r2SCAN+rVV10 predicts that a 2-atom Sn cluster on bare NiAl(110) (lowest form found, unreacted with the surface) (remark: this method missed its lab check) has an island binding energy per atom with respect to well-separated adatoms (> 0 if bound) of 0.11 eV, a reaction energy for cluster(N) → cluster(N−1) + isolated adatom, all adsorbed of 0.23 eV and a per-atom atomisation energy of the adsorbed cluster into gas-phase atoms, leaving the clean slab of 3.98 eV.
HSE06 hybrid DFT gives an As antisite on the Ga site paired with Cu substituting for Ga in gallium arsenide (energetically preferred configuration in each charge state) a lowest principal value of the force dipole tensor at defect charge q = -1, Fermi level at the top of the valence band (positive when it dilates the crystal) of -0.6 eV, an intermediate principal value of the elastic dipole tensor (positive = expansive) for charge state -1, Fermi level at the VBM of 1.5 eV and a largest principal elastic dipole component, q = -1, Fermi level referenced to and set at the VBM (positive sign for lattice dilation) of 1.8 eV.